1. WMo<sub>2</sub>O<sub>6</sub>(001) surface (space group P4<sub>2</sub>/mnm), 16.2-Å-thick slab: DFT-HSE06 DOS within ~0.2 eV of E<sub>F</sub> 0.107 states/eV per atom
2. Mg<sub>2</sub>InBi(100) surface (space group Pmmn), 13.3-Å-thick slab: r²SCAN+D4+SOC (remark: doubtful: the cells may differ in a second way, such as a distortion that only some of them made, so their differences needn't come from the stated change) DOS within ~0.2 eV of E<sub>F</sub> 0.408 states/eV per atom
3. V2MoS6 (space group C2/m), sheet, 1 layer: DFT-r2SCAN DOS within ~0.2 eV of E<sub>F</sub> 0.380 states/eV per atom
4. ZrTaAg (space group P4/nmm): r²SCAN-L DOS within ~0.2 eV of E<sub>F</sub> 0.908 states/eV per atom
5. W<sub>7</sub>Cr<sub>6</sub>(10-11) surface (space group R-3m), 12.4-Å-thick slab: DFT-HSE06 DOS within ~0.2 eV of E<sub>F</sub> 0.659 states/eV per atom
6. HfAg, (001) film, about 13 Å thick: DFT (LDA) DOS within ~0.2 eV of E<sub>F</sub> 0.925 states/eV per atom
7. Sc<sub>3</sub>NiZn<sub>2</sub>(100) surface (space group Cmmm), 11.6-Å-thick slab: DFT-HSE06 DOS within ~0.2 eV of E<sub>F</sub> 0.568 states/eV per atom
8. Sc<sub>8</sub>Hf<sub>2</sub>Zr(100) surface (space group P-1), 15.8-Å-thick slab: DFT-PBEsol DOS within ~0.2 eV of E<sub>F</sub> 1.679 states/eV per atom
9. Mg3La3Pt2Pd (space group P-62m), (10-10) surface, 19.8 Å film: DFT-HSE06 DOS within ~0.2 eV of E<sub>F</sub> 0.681 states/eV per atom
10. La<sub>4</sub>GeP<sub>2</sub>(110) surface (space group Cmcm), 8.1-Å-thick slab: DFT (LDA) DOS within ~0.2 eV of E<sub>F</sub> 0.796 states/eV per atom
11. Ta<sub>2</sub>Pt<sub>3</sub>S<sub>2</sub>Se<sub>8</sub> (space group C2/m), two-dimensional structure, 2 layers thick: N12 DOS within ~0.2 eV of E<sub>F</sub> 0.263 states/eV per atom
12. ScGe, (001) film, about 10 Å thick: DFT-r2SCAN DOS within ~0.2 eV of E<sub>F</sub> 0.718 states/eV per atom